First-principles data

In3GaN2As2 [Cm, No. 8]
functional: BEEF-vdW
volume: 21.0 Å³/atom

RbAgPtF6 [P312, No. 149]
functional: PBEsol
shear modulus (Hill average): 7.43 GPa
Young's modulus (Hill average): 20.06 GPa
elastic constant C11: 44.70 GPa
elastic constant C12: 32.29 GPa
elastic constant C13: 15.14 GPa

AuBi3O6 [P2/m]
functional: DSH
calculated band gap: 2.97 eV

SrRhZn [P-6m2, No. 187]
functional: PET-OMat-S (machine-learned potential)
bulk modulus: 57 GPa

SrV2PdO8 [P-3, No. 147]
functional: r2SCAN+D3(BJ)-ATM
volume: 13.1 Å³/atom

Cs2SiCl4Br2 [I4/mmm, No. 139]
functional: HSE06
remark: without LO-TO splitting
highest zone-center phonon: 421 cm-1

CsNaLi4AsP [Pmm2, No. 25]
functional: PET-MAD-S 1.6+D3(BJ) (machine-learned potential)
formation energy: -0.64 eV/atom

In3BN2P2 [P-4m2, No. 115], (001)-plane biaxial strain: +1.5%, cell clamped out of plane
functional: PET-OMAD-S (machine-learned potential)
energy relative to the unstrained cell: 5.367 meV/atom
mean in-plane stress, positive in tension: 3.303 GPa

TiCuGa2 [C2/m]
functional: r2SCAN
lattice constant a: 5.511 Å
lattice constant b: 5.510 Å
lattice constant c: 3.755 Å
density: 7.307 g/cm³
mean distance to the nearest neighbour: 2.705 Å
mean distance from Cu to its 12 nearest neighbours: 2.722 Å

CuAl7 [P4/mmm, No. 123]
functional: r2SCAN
density: 3.429 g/cm³
mean distance to the nearest neighbour: 2.749 Å
lattice constant a: 3.944 Å
lattice constant c: 7.856 Å
mean distance from the Cu site to its 12 nearest neighbours: 2.753 Å

NbNi4Ga [C2/m, No. 12], under biaxial strain of +1% in the (010) plane
functional: r2SCAN
remark: without LO-TO splitting
highest zone-center phonon: 298 cm-1

BaIrGe [P4/nmm, No. 129], under biaxial strain of -3% in the (001) plane
functional: HSE06
calculated band gap: 0.00 eV